At the DFT-LDA level, 2D NbOClI (NbOI2 prototype), Cl top / I bottom (relaxed from a polar initial structure) (remark: the same calculation in r2SCAN+rVV10 missed its lab check; it has no polar well) shows a metal off-centering along the M–O chain direction of 0.000 Å.